DFT results

Within RPBE on rescaled r2SCAN geometries, a freestanding 1.19-nm-thick (111)-oriented thin film of W (tungsten) (space group Im-3m, No. 229) (13 monolayers, 300 K, transport along [1-21]) (remark: not checked against measurements) is found to have a width-normalized ballistic conductance of 7.29 G₀/nm, a ballistic Landauer conductance per cross-sectional area G/A of 0.471 ×10¹⁵ S/m², a conductance per unit cross section relative to bulk in the ballistic limit of 0.551 and a CRTA conductivity divided by the bulk value at identical τ of 0.247. Ge–O bond cleavage in Ge(OH)2F-OGe(OH)3 (a cluster model of GeO2) by H2O2 in aqueous solution with the reagent's O–O bond left intact (1 M etchant, 3 more waters treated explicitly, associative channel) was studied in LC-ωPBE-D3(BJ)/SMD//B3LYP-D4 (remark: this method missed its lab check), where its maximum Gibbs energy rise from the reactants or any minimum to a later transition state at 25 °C equals 46.2 kJ/mol and its log10 of the Eyring rate constant per bond (s⁻¹) at 25 °C and 1 M etchant equals 4.7. Within RPBE ΔSCF on r2SCAN+rVV10 geometries, a surface Ru atom (bonded to 6 Al and 4 Ru, and to Br of the adsorbate; level with the adsorbate-free surface's top heavy atom; one of 3 alike) beside reacted SiBr4 (split into BrSi (on Ru), 2 × Br (on Al and Ru) and Br (on Ru)) on pristine RuAl (110) facet (θ = 1.00 nm⁻²) (remark: its lab check passed, but had no case like this; its calibration, in a metal, may not carry over; other products may be lower) is found to have a Ru 3d5/2 binding energy (referenced to the Fermi level, calibrated to one measured line) of 278.76 eV. a short-circuited Rh(111)/Hf0.5Zr0.5O2(111)/Rh(111) capacitor with the film in the ferroelectric Pca2_1 phase (6 cation planes thick, ordered alloy, fcc Rh strained to fit the film, abrupt single-domain model, polarization counted from cubic fluorite, polarized from bottom to top, with one O vacancy just under cation plane 3 from the bottom (by its place in the cubic fluorite), on a site that is fourfold in the bulk, one per 45 Å², neutral cell) was studied in r2SCAN+rVV10 (remark: not checked against measurements), where its distance from the vacancy to the nearest Zr atom after relaxation equals 2.25 angstrom, its distance from the vacancy to the nearest O atom after relaxation equals 2.40 angstrom and its distance from the vacancy to the nearest Hf atom after relaxation equals 2.14 angstrom.